DFT results

Q: What does RPBE on rescaled r2SCAN geometries give for the F_i defect in VSi2 (P6222) (F2 partial pressure of 1 bar, provided no compound precipitates) (remark: not checked against measurements)?
A: The log10 of the fluorine solubility (atoms per host atom) at 100 °C is -28.5, the log10 of the fluorine solubility (atoms per host atom) at 400 °C is -17.8 and the log10 of the fluorine solubility (atoms per host atom) at 800 °C is -12.8.

Task: estimate the r2SCAN+rVV10 on rescaled r2SCAN geometries result for the F_i defect in ZrC (Fm-3m) (F kicks out one C and occupies its site, F2 partial pressure of 1 bar, neglecting compound formation) (remark: not checked against measurements; beyond the dilute limit, so only a formal value).
Answer: log10 of the fluorine solubility (atoms per host atom) at 100 °C 9.2, log10 of the fluorine solubility (atoms per host atom) at 400 °C 3.7 and log10 of the fluorine solubility (atoms per host atom) at 800 °C 1.3